Calculated properties

The (10-10) surface of NiAs-type CrSb [P63/mmc] (3.5 Å film) was studied in PBE, where its average nearest-neighbor distance equals 2.688 Å, its separation of the film's two opposite outermost atomic planes equals 2.018 Å and its minimum nearest-neighbour distance equals 2.688 Å.
The (10-10) surface of Ba3Al3SiGe2 [R32] (6.6 Å film) was studied in PBE, where its average nearest-neighbor distance equals 2.798 Å, its separation of the film's two opposite outermost atomic planes equals 4.830 Å and its minimum nearest-neighbour distance equals 2.436 Å.
Within PBE+D3(BJ), a two-dimensional structure of 2H-LaBr$_2$ [P6$_3$/mmc, No. 194] (2 layers) is found to have an average nearest-neighbor distance of 3.039 Å, a vertical height h between the lowest and highest atoms of 10.74 Å and an avg. interlayer spacing of 6.889 Å.
Within r²SCAN, the GeSiO$_4$ (001) surface [P2/c, No. 13] (7.0 Å film) is found to have an average nearest-neighbor distance of 1.699 Å, a separation of the film's two opposite outermost atomic planes of 6.484 Å and a minimum nearest-neighbour distance of 1.628 Å.
the CoCu$_3$ (001) surface [C2/c, No. 15] (5.3 Å film) was studied in PBEsol, where its average nearest-neighbor distance equals 2.415 Å, its separation of the film's two opposite outermost atomic planes equals 3.517 Å and its minimum nearest-neighbour distance equals 2.305 Å.
Within PBE+D3(BJ), a sheet of BiSbTe3 [R3m] (1 layer) is found to have an average nearest-neighbor distance of 3.046 Å, a vertical height h between the lowest and highest atoms of 7.491 Å and a cell parameter a of 4.281 Å.
The (11-20) surface of Al2PSb [P3m1] (6.1 Å film) was studied in PBEsol, where its average nearest-neighbor distance equals 2.418 Å, its separation of the film's two opposite outermost atomic planes equals 4.904 Å and its minimum nearest-neighbour distance equals 2.317 Å.
Within PBE, the ZrNiAl (10$\bar{1}$0) surface [P$\bar{6}$2m, No. 189] (11.9 Å film) is found to have an average nearest-neighbor distance of 2.557 Å, a separation of the film's two opposite outermost atomic planes of 10.51 Å and a minimum nearest-neighbour distance of 2.451 Å.
A (100) surface slab of TiSi (about 7 Å thick, with Zr for the outermost Ti) was studied in PBEsol, where its average nearest-neighbor distance equals 2.656 Å, its vertical height h between the lowest and highest atoms equals 5.771 Å and its distance from a substituted site to the nearest host atom in the film equals 2.724 Å.
The (110) surface of PdIn [Pm-3m] (9.2 Å film) was studied in PBEsol, where its average nearest-neighbor distance equals 2.750 Å, its separation of the film's two opposite outermost atomic planes equals 7.139 Å and its minimum nearest-neighbour distance equals 2.698 Å.
Within PBE, the (11-20) surface of SnHfGe2 [R3m] (8.7 Å film) (remark: doubtful: the cells may differ in a second way, such as a distortion that only some of them made, so their differences needn't come from the stated change) is found to have an average nearest-neighbor distance of 2.729 Å, a separation of the film's two opposite outermost atomic planes of 4.635 Å and a minimum nearest-neighbour distance of 2.560 Å.
Within PBEsol, the CrFeAs (100) surface [P4/nmm, No. 129] (7.1 Å film) (remark: doubtful) is found to have an average nearest-neighbor distance of 2.371 Å, a separation of the film's two opposite outermost atomic planes of 5.697 Å and a minimum nearest-neighbour distance of 2.346 Å.
A sheet of MoReS4 [Cm] (2 layers) was studied in PBE+D3(BJ), where its average nearest-neighbor distance equals 2.387 Å, its vertical height h between the lowest and highest atoms equals 9.316 Å and its avg. interlayer spacing equals 6.027 Å.
A two-dimensional structure of NiGa$_2$S$_4$ [P$\bar{3}$m1, No. 164] (2 layers) was studied in r²SCAN+D3(BJ) (remark: not the ground state), where its average nearest-neighbor distance equals 2.258 Å, its vertical height h between the lowest and highest atoms equals 20.81 Å and its avg. interlayer spacing equals 11.99 Å.
Within PBE, the tetragonal SrTiO$_3$ (100) surface [I4/mcm, No. 140] (8.3 Å film) is found to have an average nearest-neighbor distance of 2.011 Å, a separation of the film's two opposite outermost atomic planes of 7.605 Å and a minimum nearest-neighbour distance of 1.764 Å.
the In$_5$As$_3$Sb$_2$ (11$\bar{2}$0) surface [R3m, No. 160] (6.6 Å film) was studied in PBEsol, where its average nearest-neighbor distance equals 2.670 Å, its separation of the film's two opposite outermost atomic planes equals 5.217 Å and its minimum nearest-neighbour distance equals 2.614 Å.
the rhombohedral LaGaO$_3$ (11$\bar{2}$0) surface (8.4 Å film) was studied in PBE, where its average nearest-neighbor distance equals 2.037 Å, its separation of the film's two opposite outermost atomic planes equals 7.543 Å and its minimum nearest-neighbour distance equals 1.900 Å.
Within PBE, the Be$_3$ZnO$_4$ (010) surface [Amm2, No. 38] (17.0 Å film) is found to have an average nearest-neighbor distance of 1.670 Å, a separation of the film's two opposite outermost atomic planes of 15.77 Å and a minimum nearest-neighbour distance of 1.566 Å.
Within r²SCAN, the (010) surface of Cd2Hg3Se2Te3 [Cm] (6.9 Å film) is found to have an average nearest-neighbor distance of 2.682 Å, a separation of the film's two opposite outermost atomic planes of 5.080 Å and a minimum nearest-neighbour distance of 2.593 Å.
Within PBE, the (010) surface of Nb2AsP [Imm2] (6.9 Å film) is found to have an average nearest-neighbor distance of 2.515 Å, a separation of the film's two opposite outermost atomic planes of 5.605 Å and a minimum nearest-neighbour distance of 2.470 Å.
Within PBEsol, the (001) surface of rock-salt ZrC [Fm-3m] (18.7 Å film) is found to have an average nearest-neighbor distance of 2.297 Å, a separation of the film's two opposite outermost atomic planes of 16.33 Å and a minimum nearest-neighbour distance of 2.227 Å.
Within PBE, the rhombohedral Sb (10$\bar{1}$1) surface (3.6 Å film) is found to have an average nearest-neighbor distance of 2.987 Å, a separation of the film's two opposite outermost atomic planes of 1.501 Å and a minimum nearest-neighbour distance of 2.987 Å.
A two-dimensional structure of NbOBrI [C2, No. 5] (1 layer) was studied in PBE+D3(BJ), where its average nearest-neighbor distance equals 2.287 Å, its vertical height h between the lowest and highest atoms equals 4.595 Å, its cell parameter a equals 3.887 Å and its unit-cell edge length b equals 7.174 Å.
Within PBE, the (110) surface of white tin (Sn) (4.2 Å film) is found to have an average nearest-neighbor distance of 2.953 Å, a separation of the film's two opposite outermost atomic planes of 1.924 Å and a minimum nearest-neighbour distance of 2.953 Å.